Calculated properties

Task: estimate the DFT (r2SCAN) result for Zn4Hg3Te7 [#160] (R3m atomic arrangement with 29% mixed pairs).
Answer: energy relative to the R3m order with 43% unlike pairs 0.205 meV/atom

Q: What does HSE12s give for ordered Mg0.2Hg0.4Zn0.4Te [#160] (R3m atomic arrangement with 36% mixed pairs) (remark: doubtful: it includes the strain energy of another functional's geometry)?
A: The energy relative to the R3m order with 43% unlike pairs is -0.636 meV/atom.